{"compound": "SmGa₂", "space_group": "P6/mmm", "method": "DFT-r2SCAN", "remark": "metallic, and in good metals electrons carry most of the heat", "K/μ": 1.26, "longitudinal wave speed cL [km s⁻¹]": 4.73, "shear wave velocity [km s⁻¹]": 2.93, "average sound speed v_avg [km s⁻¹]": 3.23, "Debye temperature θD [K]": 345, "κph,min [W m⁻¹ K⁻¹]": 0.76}